DFT results

RhAl (space group Pm-3m), Br trapped at a vacancy of Rh, Br next to 8 Al and 6 Rh, including the vacancy's formation, Br taken from HBr with release of H2, removed Rh referred to the pure element; r2SCAN meta-GGA (remark: not checked against measurements); solution energy E_sol excluding zero-point energy: 6.74 eV; ZPE-corrected solution energy: 6.73 eV
Ti2CN (space group I41/amd), interstitial Cl atom (Cl_i), most stable site, Cl taken from HCl with release of H2; PBEsol on rescaled r2SCAN geometries (remark: not checked against measurements; the lowest interstitial has a host atom off its site, which may take a high barrier to reach; in the undisturbed crystal it would dissolve less, bind to vacancies much more strongly and perhaps move faster; the small cell strains the interstitial, raising its energy); solution energy E_sol excluding zero-point energy: 6.93 eV; dissolution energy with r2SCAN zero-point correction: 6.95 eV
dimolybdenum carbide (Mo2C) (space group Pbcn), B bound to the C vacancy, B next to 6 Mo, including the vacancy's formation, B taken from α-rhombohedral B, removed C referred to the pure element; RPBE on rescaled r2SCAN geometries (remark: not checked against measurements); solution energy E_sol excluding zero-point energy: -0.04 eV
tantalum hemicarbide (Ta2C) (space group P-3m1), Sn incorporated on the Ta sublattice (SnTa); PBEsol on r2SCAN geometries (remark: not checked against measurements); dissolution energy of Sn with elemental bulk Sn and Ta as reference states: 3.25 eV
NbC (space group Fm-3m), interstitial Be; optB86b-vdW on r2SCAN geometries (remark: not checked against measurements); heat of solution of Be from bulk beryllium: 2.79 eV
titanium monosilicide (TiSi) (space group Pnma), Rh incorporated on the Si sublattice (RhSi); RPBE on r2SCAN geometries (remark: not checked against measurements); dissolution energy of Rh with elemental bulk Rh and Si as reference states: 0.84 eV
titanium silicon carbide (Ti3SiC2) (space group P63/mmc), Cr incorporated on the Ti sublattice (CrTi), the lowest of the inequivalent sites; r2SCAN meta-GGA (remark: not checked against measurements); dissolution energy of Cr with elemental bulk Cr and Ti as reference states: 1.81 eV
an extra Ge atom in amorphous SiBCN with 8% H, charge 0, mean over cells' lowest sites; DD-PBE0 on r2SCAN geometries (remark: not checked against measurements; the glass is a bond-switching model; the guest binds to a flaw of the glass in some cells; the glass settled further in some cells); solution energy referenced to the isolated Ge atom: -3.97 eV
purple plague (AuAl2) (space group Fm-3m), Y incorporated on the Au sublattice (YAu), rich limits set by the pure elements or spontaneous vacancies, ignoring other compounds; RPBE on r2SCAN geometries (remark: not checked against measurements); solution energy of Y under Au-rich conditions, relative to bulk Y: 2.96 eV; solution energy of Y under Al-rich conditions, relative to bulk Y: 1.71 eV
interstitial Ni in amorphous In2O3, charge -1, Fermi level at mid-gap, mean over cells' lowest sites; r2SCAN+rVV10 on r2SCAN geometries (remark: not checked against measurements; a learned potential made the glass; charge or spin leaves the guest in some cells); insertion energy relative to bulk Ni: 0.77 eV; solution energy referenced to the isolated Ni atom: -4.08 eV
molybdenum disilicide (MoSi2) (space group I4/mmm), Os incorporated on the Mo sublattice (OsMo); PBEsol on r2SCAN geometries (remark: not checked against measurements; may not be converged with the cell's size); dissolution energy of Os with elemental bulk Os and Mo as reference states: 0.87 eV
an extra La atom in amorphous La2Si2O7, charge +1, Fermi level at mid-gap, mean over cells' lowest sites; HSE06 on r2SCAN geometries (remark: not checked against measurements; a learned potential made the glass); solution energy referenced to the isolated La atom: -6.03 eV
Nb4N3 (space group I4/mmm), interstitial Pt atom (Pt_i); PBEsol on r2SCAN geometries (remark: not checked against measurements); heat of solution of Pt from bulk platinum: 3.94 eV
divanadium nitride (V2N) (space group P-31m), interstitial Cr atom (Cr_i); RPBE on r2SCAN geometries (remark: not checked against measurements); heat of solution of Cr from bulk chromium: 4.39 eV
an extra Nb atom in amorphous Ta75Si25, relaxed from the largest voids, mean over sites; r2SCAN meta-GGA (remark: not checked against measurements; a learned potential made the glass); insertion energy relative to bulk Nb: 1.31 eV
Ta4N3 (space group I4/mmm), C bound to the N vacancy, the lowest of the inequivalent N sites, C next to 6 Ta, including the vacancy's formation, C taken from diamond, removed N referred to the pure element; r2SCAN+rVV10 on rescaled r2SCAN geometries (remark: not checked against measurements); solution energy E_sol excluding zero-point energy: 1.01 eV
nickel disilicide (NiSi2) (space group Fm-3m), N bound to the Si vacancy, N next to 3 Si and 1 Ni, including the vacancy's formation, N taken from N2 gas, removed Si referred to the pure element; r2SCAN meta-GGA (remark: not checked against measurements); solution energy E_sol excluding zero-point energy: 1.57 eV; ZPE-corrected solution energy: 1.61 eV
interstitial Ag in amorphous GeSe2, charge -1, Fermi level at mid-gap, mean over cells' lowest sites; HSE06 on r2SCAN geometries (remark: not checked against measurements; a learned potential made the glass; the guest binds to a flaw of the glass in some cells); solution energy referenced to the isolated Ag atom: -2.49 eV
trinickel silicide (Ni3Si) (space group Pm-3m), Cu incorporated on the Si sublattice (CuSi); RPBE on r2SCAN geometries (remark: not checked against measurements); dissolution energy of Cu with elemental bulk Cu and Si as reference states: 2.12 eV
an extra Ru atom in amorphous La2O3, charge +4, Fermi level at mid-gap, mean over cells' lowest sites; DD-PBE0 on r2SCAN geometries (remark: not checked against measurements; a learned potential made the glass; the glass settled further in some cells); solution energy referenced to the isolated Ru atom: -4.26 eV
iridium oxide (IrO2) (space group P42/mnm), Ga incorporated on the O sublattice (GaO), rich limits set by the pure elements or spontaneous vacancies, ignoring other compounds; RPBE on r2SCAN geometries (remark: not checked against measurements); solution energy of Ga under Ir-rich conditions, relative to bulk Ga: 2.85 eV; solution energy of Ga under O-rich conditions, relative to bulk Ga: 3.77 eV
niobium disilicide (NbSi2) (space group P6222), Re incorporated on the Si sublattice (ReSi), rich limits set by the pure elements or spontaneous vacancies, ignoring other compounds; PBEsol on r2SCAN geometries (remark: not checked against measurements); solution energy of Re under Nb-rich conditions, relative to bulk Re: 1.71 eV; solution energy of Re under Si-rich conditions, relative to bulk Re: 2.69 eV
amorphous Al3O3N, one N2 molecule, at one cell's lowest site, centred 1.58 Å from the nearest atom of the undisturbed glass, closest contact N to Al 2.13 Å; r2SCAN on r2SCAN+rVV10 geometries (remark: not checked against measurements; a learned potential made the glass; bonds of the glass change; for the intact gas, which may also react with the glass); insertion energy (from the gas phase, negative when bound): 1.97 eV
a-La2Si2O7, one Ne atom, at one cell's lowest site, centred 2.68 Å from the nearest atom of the undisturbed glass, closest contact Ne to O 2.73 Å; rev-vdW-DF2 on r2SCAN+rVV10 geometries (remark: not checked against measurements; a learned potential made the glass); insertion energy (from the gas phase, negative when bound): 0.00 eV